## CoPt8Rh2 (space group C2/m, #12)
r2SCAN results
states at the Fermi level per eV per atom of its element (Co 3d): 0.85
states at the Fermi level per eV per atom of its element (Rh 4d): 1.62
states at the Fermi level per eV per atom of its element (Pt 5d): 1.01

## As4Ni4Sc3 (space group Pm, #6)
r2SCAN results
states at the Fermi level per eV per atom of its element (Sc 3d): 0.58
states at the Fermi level per eV per atom of its element (Ni 3d): 0.79
states at the Fermi level per eV per atom of its element (As 4s): 0.022
states at the Fermi level per eV per atom of its element (As 4p): 0.40

## Ti4Co7Ge6 (space group Im-3m)
r2SCAN results
states at the Fermi level per eV per atom of its element (Ti 3d): 0.84
states at the Fermi level per eV per atom of its element (Co 3d): 0.60
states at the Fermi level per eV per atom of its element (Ge 4s): 0.012
states at the Fermi level per eV per atom of its element (Ge 4p): 0.094

## ordered Hf0.5Zr4.5Sn (space group P4/mmm, #123)
r2SCAN results
states at the Fermi level per eV per atom of its element (Hf 5d): 0.90
states at the Fermi level per eV per atom of its element (Zr 4d): 1.13
states at the Fermi level per eV per atom of its element (Sn 5s): 0.022
states at the Fermi level per eV per atom of its element (Sn 5p): 0.29

## As6MnNi (space group C2/m, #12)
r2SCAN results
states at the Fermi level per eV per atom of its element (Mn 3d): 1.00
states at the Fermi level per eV per atom of its element (Ni 3d): 0.50
states at the Fermi level per eV per atom of its element (As 4s): 0.051
states at the Fermi level per eV per atom of its element (As 4p): 0.24

## Ag3Au4Cu2 (space group C2/m, #12)
r2SCAN results
states at the Fermi level per eV per atom of its element (Cu 3d): 0.097
states at the Fermi level per eV per atom of its element (Ag 4d): 0.049
states at the Fermi level per eV per atom of its element (Au 5d): 0.069

## cubic Laves phase Rh2Y
r2SCAN results
states at the Fermi level per eV per atom of its element (Y 4d): 0.31
states at the Fermi level per eV per atom of its element (Rh 4d): 0.49

## Hg2(HF2)F4 (space group C2/m)
r2SCAN results
states at the Fermi level per eV per atom of its element (Hg 5d): 0.43
states at the Fermi level per eV per atom of its element (H 1s): 0.00
states at the Fermi level per eV per atom of its element (F 2p): 0.24

## Pd3S2 (space group R32, #155)
r2SCAN results
states at the Fermi level per eV per atom of its element (Pd 4d): 0.34
states at the Fermi level per eV per atom of its element (S 3p): 0.30

## LaPtInGa2 (space group P4/nmm)
r2SCAN results
states at the Fermi level per eV per atom of its element (La 5d): 0.61
states at the Fermi level per eV per atom of its element (La 4f): 0.087
states at the Fermi level per eV per atom of its element (Pt 5d): 0.19
states at the Fermi level per eV per atom of its element (In 5s): 0.081
states at the Fermi level per eV per atom of its element (In 5p): 0.18
states at the Fermi level per eV per atom of its element (Ga 4s): 0.046

## CoSe2Ti6 (space group P-62m, #189)
r2SCAN results
states at the Fermi level per eV per atom of its element (Ti 3d): 0.77
states at the Fermi level per eV per atom of its element (Co 3d): 0.52
states at the Fermi level per eV per atom of its element (Se 4p): 0.028

## Ge4Pt2Sr3 (space group C2/m, #12)
r2SCAN results
states at the Fermi level per eV per atom of its element (Sr 4d): 0.35
states at the Fermi level per eV per atom of its element (Pt 5d): 0.26
states at the Fermi level per eV per atom of its element (Ge 4s): 0.030
states at the Fermi level per eV per atom of its element (Ge 4p): 0.39

## AlAu2Ca2 (space group C2/m, #12)
r2SCAN results
states at the Fermi level per eV per atom of its element (Ca 3d): 0.53
states at the Fermi level per eV per atom of its element (Au 5d): 0.087
states at the Fermi level per eV per atom of its element (Al 3p): 0.94

## CaInLaMg (space group F-43m, #216)
r2SCAN results
states at the Fermi level per eV per atom of its element (Ca 3d): 0.39
states at the Fermi level per eV per atom of its element (La 5d): 0.76
states at the Fermi level per eV per atom of its element (La 4f): 0.082
states at the Fermi level per eV per atom of its element (In 5s): 0.020
states at the Fermi level per eV per atom of its element (In 5p): 0.13

## Ca2In5Zn3 (space group Ibam, #72)
r2SCAN results
states at the Fermi level per eV per atom of its element (Ca 3d): 0.28
states at the Fermi level per eV per atom of its element (Zn 3d): 0.008
states at the Fermi level per eV per atom of its element (In 5s): 0.041
states at the Fermi level per eV per atom of its element (In 5p): 0.33

## Cr2Si2U (space group I4/mmm, #139)
r2SCAN results
states at the Fermi level per eV per atom of its element (U 6d): 0.27
states at the Fermi level per eV per atom of its element (U 5f): 2.74
states at the Fermi level per eV per atom of its element (Cr 3d): 0.38
states at the Fermi level per eV per atom of its element (Si 3p): 0.10